Simulation summary

r2SCAN+rVV10 predicts that a (1 1 1)-oriented surface of Ba2Cd2Sb3 in C2/m, No. 12 (Ba termination above Cd) has an out-of-plane displacement of outer barium atoms (positive away from the slab centre) of -0.34 angstrom.
DFT-r2SCAN gives a (10-11)-oriented surface of BaScPd2Ga2 in P-3m1, No. 164 (a half layer of Sc termination above Pd) an out-of-plane displacement of outer scandium atoms (positive away from the slab centre) of -0.32 angstrom.
r2SCAN+rVV10 predicts that a (0 1 1)-oriented surface of herzenbergite (SnS) (S termination above Sn) has an out-of-plane displacement of outer sulfur atoms (positive away from the slab centre) of -0.27 angstrom.
DFT-r2SCAN gives the (100) surface of Ta2B in I4/mcm (ending in half a plane of B over Ta) an out-of-plane displacement of outer boron atoms (positive away from the slab centre) of -0.36 angstrom.
r2SCAN+U gives the (010) surface of BaNiF4 in Cmc21 (ending in F over F and Ba) an out-of-plane displacement of outer fluorine atoms (positive away from the slab centre) of -0.09 angstrom.
DFT-r2SCAN predicts that the (110) surface of Mg8Pd in I4/mmm (ending in 2 Mg over Mg) has an out-of-plane displacement of outer magnesium atoms (positive away from the slab centre) of 0.20 angstrom.
DFT-r2SCAN predicts that a (10-11)-oriented surface of MgBe2N2 in P-3m1, No. 164 (Be termination above N) has an out-of-plane displacement of outer beryllium atoms (positive away from the slab centre) of -0.22 angstrom.
DFT-r2SCAN gives a (0 0 1)-oriented surface of ThCr2Si2-type SrCo2Si2 (a half layer of Sr termination above Si) an out-of-plane displacement of outer strontium atoms (positive away from the slab centre) of -0.14 angstrom.
DFT-r2SCAN predicts that a (1 1 0)-oriented surface of Sr6Mg2N in Fm-3m, No. 225 (2 Sr termination above Sr2Mg2N) has an out-of-plane displacement of outer strontium atoms (positive away from the slab centre) of -0.09 angstrom.
r2SCAN+rVV10 gives a (1 1 -1)-oriented surface of SrLaI4 in C2/c, No. 15 (I termination above I and La) an out-of-plane displacement of outer iodine atoms (positive away from the slab centre) of 0.01 angstrom.
DFT-r2SCAN predicts that a (1 1 1)-oriented surface of orthorhombic Mn2B in Fddd, No. 70 (Mn termination above 2 Mn) has an out-of-plane displacement of outer manganese atoms (positive away from the slab centre) of 0.07 angstrom.
DFT-r2SCAN gives a (0 0 1)-oriented surface of RbGaCr2O8 in C2/m, No. 12 (a half layer of Rb termination above O) an out-of-plane displacement of outer rubidium atoms (positive away from the slab centre) of -0.26 angstrom.